When the cadmium zinc selenide CdZnSe2 (space group R3m, No. 160) is calculated with r2SCAN+rVV10, the isochoric specific heat at 298 K is 0.284 J/(g K).

When the ruthenium oxide Ru2O5 (space group C2/m, No. 12) is calculated with DFT-r2SCAN, the isochoric specific heat at 298 K is 0.449 J/(g K).

When YTiSi2O7 (space group C2) is calculated with r2SCAN+U, the isochoric specific heat at 298 K is 0.602 J/(g K).

When the manganese indium aluminum sulfide MnIn2AlS6 (space group C2/c, No. 15) is calculated with DFT-r2SCAN, the isochoric specific heat at 298 K is 0.445 J/(g K).

When Sm2C3N6 (space group C2/m, No. 12) is calculated with DFT-r2SCAN, the isochoric specific heat at 298 K is 0.429 J/(g K).

We ran r2SCAN+rVV10 on Tl6SI4 (space group P4/mnc, No. 128) and found that its isochoric specific heat at 298 K is 0.154 J/(g K).

We ran r2SCAN+U on CoNi2TeO6 (space group R3, No. 146) and found that its isochoric specific heat at 298 K is 0.471 J/(g K).

We ran DFT-r2SCAN on the barium scandium rhodium oxide Ba3ScRhO6 (space group R-3c, No. 167) and found that its isochoric specific heat at 298 K is 0.349 J/(g K).

We ran DFT-r2SCAN on K4GeO4 (space group P-1) and found that its isochoric specific heat at 298 K is 0.651 J/(g K).

When LaAuOS (space group Cmme) is calculated with DFT-r2SCAN, the isochoric specific heat at 298 K is 0.235 J/(g K).

We ran DFT-r2SCAN on silver tetrafluoroaurate (space group I4/mcm, No. 140) and found that its isochoric specific heat at 298 K is 0.342 J/(g K).

When the gallium vanadium oxide Ga2V4O9 (space group C2/c, No. 15) is calculated with r2SCAN+U, the isochoric specific heat at 298 K is 0.574 J/(g K).

When Cu2O3 (space group Fdd2) is calculated with DFT-r2SCAN, the isochoric specific heat at 298 K is 0.521 J/(g K).

When NaCrSi2O6 (space group C2/c) is calculated with r2SCAN+U, the isochoric specific heat at 298 K is 0.718 J/(g K).

When Li2C6H4O8S2·2H2O (space group P-1, No. 2) is calculated with r2SCAN+rVV10, the isochoric specific heat at 298 K is 1.07 J/(g K).

We ran DFT-r2SCAN on zinc-blende gallium monophosphide and found that its isochoric specific heat at 298 K is 0.430 J/(g K).

We ran r2SCAN+U+rVV10 on the francium vanadium chloride Fr2VCl6 (space group I4/mmm, No. 139) and found that its isochoric specific heat at 298 K is 0.299 J/(g K).

We ran DFT-r2SCAN on Al(TeO3)F (space group P21/c) and found that its isochoric specific heat at 298 K is 0.493 J/(g K).

We ran DFT-r2SCAN on the strontium calcium oxide SrCa4O5 (space group C2/m, No. 12) and found that its isochoric specific heat at 298 K is 0.649 J/(g K).

We ran r2SCAN+rVV10 on the cadmium indium bromide CdInBr3 (space group Pnma, No. 62) and found that its isochoric specific heat at 298 K is 0.263 J/(g K).

We ran r2SCAN+rVV10 on BaTlAsS4 (space group P21/m, No. 11) and found that its isochoric specific heat at 298 K is 0.295 J/(g K).

When Rb3Al2P3O12 (space group Cmc21, No. 36) is calculated with DFT-r2SCAN, the isochoric specific heat at 298 K is 0.563 J/(g K).

We ran DFT-r2SCAN on CaNa2P4O12 (space group P4/nbm, No. 125) and found that its isochoric specific heat at 298 K is 0.770 J/(g K).

We ran r2SCAN+rVV10 on Al(OH)2Cl·2H2O (space group C2/c, No. 15) and found that its isochoric specific heat at 298 K is 1.21 J/(g K).